DFT results

At the HSE06 hybrid DFT level, MoGaO$_{3}$(110) surface in C2/c, monoclinic (13.4 Å film) (remark: not the ground state) shows a net moment of 0.40 μB per atom.
At the r2SCAN meta-GGA level, the (110) surface of MnPtCuAl in F-43m (4.2 Å film) shows a net moment of 1.12 μB per atom.
According to GGA-PBEsol, Fe$_{9}$Al$_{2}$In$_{10}$ in C2, monoclinic has a net moment of 0.89 μB per atom.
According to HSE06 hybrid DFT, VHf2S6 in P-31m has a net moment of 0.11 μB per atom.
At the GGA-PBEsol level, MnCoGa(100) surface in I4mm, tetragonal (7.4 Å film) shows a net moment of 1.52 μB per atom.
According to AM05, Zr$_{2}$VCu$_{3}$ in R$\bar{3}$m, rhombohedral has a net moment of 0.10 μB per atom.
According to r2SCAN meta-GGA, LiTbSe$_{2}$ in R$\bar{3}$m, rhombohedral has a net moment of 1.50 μB per atom.
At the optB88-vdW level, CuAgBiF$_{8}$ in Cm, monoclinic shows a net moment of 0.00 μB per atom.
At the HSE06 hybrid DFT level, TaTi$_{2}$O$_{6}$(11$\bar{2}$0) surface in P$\bar{3}$1m, trigonal (5.0 Å film) shows a net moment of 0.11 μB per atom.
According to HSE12s, Ta$_{2}$VO$_{6}$ in P$\bar{3}$1m, trigonal has a net moment of 0.33 μB per atom.
At the GGA-PBEsol level, TiFe$_{3}$Al$_{2}$(110) surface in P4/mmm, tetragonal (12.2 Å film) shows a net moment of 0.34 μB per atom.
According to GGA-PBEsol, RbTmO2 in R-3m has a net moment of 0.50 μB per atom.
At the DFT-LDA level, a (0001)-oriented slab of iron (about 8 Å thick, with In for the outermost Fe) shows a net moment of 0.36 μB per atom.
At the r2SCAN meta-GGA level, Ti$_{2}$FeCoSb$_{2}$(11$\bar{2}$0) surface in R3m, rhombohedral (6.2 Å film) (remark: doubtful) shows a net moment of 0.16 μB per atom.
According to HSE06 hybrid DFT, the (0001) surface of MnAu3 in P63/mmc (4.7 Å film) (remark: not the ground state) has a net moment of 1.20 μB per atom.
According to r²SCAN+rVV10, the (11-20) surface of Co5Cu2 in R-3m (4.9 Å film) has a net moment of 1.37 μB per atom.
At the HSE06 hybrid DFT level, a (010)-oriented slab of CaPtGa$_{2}$ (about 10 Å thick, with Eu for the outermost Ca) shows a net moment of 0.91 μB per atom.
At the GAM level, a two-dimensional crystal of Zr$_{2}$VS$_{4}$Te$_{2}$ in Cm, monoclinic (1 layer) shows a net moment of 0.17 μB per atom.
At the HISS level, a (010)-oriented slab of ferrous pyrophosphate (about 12 Å thick, with Cr for the outermost Fe) shows a net moment of 0.73 μB per atom.
According to GGA-PBEsol, the (100) surface of Rb2VF2Br4 in I4/mmm (11.2 Å film) has a net moment of 0.11 μB per atom.
At the BEEF-vdW level, Co$_{4}$Pd(10$\bar{1}$1) surface in P$\bar{3}$m1, trigonal (8.8 Å film) shows a net moment of 1.45 μB per atom.
According to DFT-LDA, Mn$_{4}$GaC$_{2}$As(11$\bar{2}$0) surface in P$\bar{6}$m2, hexagonal (4.4 Å film) has a net moment of 1.07 μB per atom.
According to GGA-PBEsol, CrCo$_{4}$(001) surface in I4/m, tetragonal (5.2 Å film) (remark: doubtful) has a net moment of 0.65 μB per atom.
At the GGA-PBEsol level, Pt$_{2}$Ni(001) surface in I4/mmm, tetragonal (5.5 Å film) shows a net moment of 0.55 μB per atom.
At the HSE12s level, Fe$_{5}$As(010) surface in Cmmm, orthorhombic (17.8 Å film) shows a net moment of 2.49 μB per atom.
At the r2SCAN meta-GGA level, the (101) surface of Ni4Au3 in I4/mmm (8.2 Å film) shows a net moment of 0.44 μB per atom.
At the GGA-PBEsol level, orthorhombic yttrium orthoferrite(001) surface (10.3 Å film) shows a net moment of 0.60 μB per atom.
At the GGA-PBEsol level, alpha-Sr$_{2}$CrO$_{4}$(001) surface in I4/mmm, tetragonal (12.6 Å film) shows a net moment of 0.28 μB per atom.
According to HISS, BaCuCrTe$_{3}$(010) surface in P2$_{1}$/m, monoclinic (8.4 Å film) has a net moment of 0.50 μB per atom.
According to WC, Co3Ru3Ge2Si in P-62m has a net moment of 0.62 μB per atom.
At the rVV10 level, the (10-10) surface of U2Co3Si in P63/mmc (13.1 Å film) shows a net moment of 0.11 μB per atom.
At the r2SCAN meta-GGA level, a (10$\bar{1}$0)-oriented slab of WTi$_{2}$O$_{6}$ (about 13 Å thick (on the ordered crystal's own axes)) shows a net moment of 0.21 μB per atom.